Simulation summary

At the ωB97M-V with measured sublimation enthalpies level, the reaction Ni(EtCp)2(g) + 28 H2O(g) → Ni(s) + 14 CO2(g) + 37 H2(g) (remark: this method missed its lab check) shows a ΔrH(298 K) of 11.65 eV.

At the CCSD(T) with measured sublimation enthalpies level, the reaction WH2Cp2(g) + 5 HCHO(g) → W(s) + 5 C2H2(g) + 5 CO(g) + 6 H2(g) shows a ΔrH(298 K) of 9.01 eV.